Computed values

crystal, symmetry, case, method, result, experiment
TaNbO5, Pm, -, r²SCAN, lattice constant a 3.841 angstrom; cell parameter along the b axis 3.859 angstrom; lattice constant c 6.799 angstrom; crystal density 6.066 g/cm³; average nearest-neighbor distance 1.926 angstrom; β (conventional cell) 106.0 deg, -
monoclinic TaSbO5, "P2/m, No. 10", biaxially strained by +0.8% in the (001) plane, GGA-PBE, lattice constant a 6.876 angstrom; cell parameter along the b axis 3.889 angstrom; lattice constant c 7.780 angstrom; crystal density 6.389 g/cm³; average nearest-neighbor distance 1.951 angstrom; shortest O nearest-neighbour distance 1.901 angstrom, -
δ2-MoN, -, uniaxial strain ∥ [0001]: +0.5%, GGA-PBEsol, lattice constant a 2.892 angstrom; lattice constant c 5.462 angstrom; crystal density 9.227 g/cm³; average nearest-neighbor distance 2.157 angstrom; shortest N nearest-neighbour distance 2.157 angstrom; d_max from N to its first coordination shell 2.157 angstrom, unstrained MoN (hexagonal): density 9.18 g/cm³ (theoretical (full) density)
rhombohedral OsNbLi2O6, "R3, No. 146", -, DFT-LDA, lattice constant a 5.076 angstrom; lattice constant c 13.52 angstrom; crystal density 6.494 g/cm³; average nearest-neighbor distance 1.941 angstrom, -
orthorhombic PbGe9, "Imm2, No. 44", uniaxial strain ∥ [100]: -1.5%, GGA-PBE, lattice constant a 4.092 angstrom; cell parameter along the b axis 20.88 angstrom; lattice constant c 5.950 angstrom; crystal density 5.625 g/cm³; average nearest-neighbor distance 2.522 angstrom; shortest Pb nearest-neighbour distance 2.702 angstrom, -
Ga2Al3Sb5, Cm, -4.5% biaxial strain in the (001) plane, GGA-PBE, lattice constant a 13.94 angstrom; cell parameter along the b axis 4.210 angstrom; lattice constant c 10.86 angstrom; crystal density 4.835 g/cm³; average nearest-neighbor distance 2.628 angstrom; shortest Sb nearest-neighbour distance 2.621 angstrom, -
tetragonal Hf2SrBaO6, "P4/mmm, No. 123", biaxially strained by +1.6% in the (001) plane, GGA-PBE, lattice constant a 4.232 angstrom; lattice constant c 8.271 angstrom; crystal density 7.598 g/cm³; average nearest-neighbor distance 2.261 angstrom; shortest Hf nearest-neighbour distance 2.044 angstrom; d_max from Hf to its first coordination shell 2.116 angstrom, -
trigonal BiCuAuAg, "P3m1, No. 156", -, GGA-PBEsol, lattice constant a 3.198 angstrom; lattice constant c 8.656 angstrom; crystal density 12.50 g/cm³; average nearest-neighbor distance 2.721 angstrom, -
orthorhombic ordered W0.5Mo0.5Se3, "Pmma, No. 51", under 2 GPa pressure, PBE+D3(BJ), lattice constant a 9.144 angstrom; cell parameter along the b axis 9.099 angstrom; lattice constant c 5.779 angstrom; crystal density 5.206 g/cm³; average nearest-neighbor distance 2.332 angstrom; shortest Mo nearest-neighbour distance 2.235 angstrom, -
tetragonal Pb2RbI5, "I4/mcm, No. 140", -, GGA-PBEsol, lattice constant a 8.859 angstrom; lattice constant c 15.45 angstrom; crystal density 6.214 g/cm³; average nearest-neighbor distance 3.243 angstrom; shortest Pb nearest-neighbour distance 3.138 angstrom; d_max from Pb to its first coordination shell 3.492 angstrom, -
rhombohedral ordered Hf0.4Ti0.6N, "R-3m, No. 166", biaxially strained by +1% in the (0001) plane, GGA-PBE, lattice constant a 3.140 angstrom; lattice constant c 37.31 angstrom; crystal density 8.922 g/cm³; average nearest-neighbor distance 2.187 angstrom; shortest N nearest-neighbour distance 2.144 angstrom; d_max from N to its first coordination shell 2.228 angstrom, -
monoclinic Cu4AgPt, "Pm, No. 6", biaxially strained by +1% in the (001) plane, GGA-PBEsol, lattice constant a 4.469 angstrom; cell parameter along the b axis 2.765 angstrom; lattice constant c 6.363 angstrom; crystal density 11.81 g/cm³; average nearest-neighbor distance 2.550 angstrom; shortest Pt nearest-neighbour distance 2.594 angstrom, -
monoclinic CdCa5O6, "Cm, No. 8", uniaxial strain ∥ [100]: -1.5%, GGA-PBEsol, lattice constant a 11.49 angstrom; cell parameter along the b axis 3.994 angstrom; lattice constant c 8.256 angstrom; crystal density 3.584 g/cm³; average nearest-neighbor distance 2.266 angstrom; shortest Ca nearest-neighbour distance 2.258 angstrom, -
tausonite (TiSrO3), -, -, GGA-PBEsol, lattice constant a 3.892 angstrom; crystal density 5.166 g/cm³; average nearest-neighbor distance 2.107 angstrom, "a = 3.91 Å (cubic perovskite), density 5.13 g/cm³ (specific gravity)"
cubic TlI, "Pm-3m, No. 221", -, GGA-PBEsol, lattice constant a 4.129 angstrom; crystal density 7.814 g/cm³; average nearest-neighbor distance 3.576 angstrom, "a = 4.18 Å (CsCl type), density 7.37 g/cm³ (high-temperature cubic, powder, 293 K, X-ray density, X-ray diffraction)"
SrPbTi2O6, Imm2, -, GGA-PBE, lattice constant a 5.643 angstrom; cell parameter along the b axis 7.831 angstrom; lattice constant c 5.723 angstrom; crystal density 6.389 g/cm³; average nearest-neighbor distance 2.013 angstrom; shortest Pb nearest-neighbour distance 2.502 angstrom, -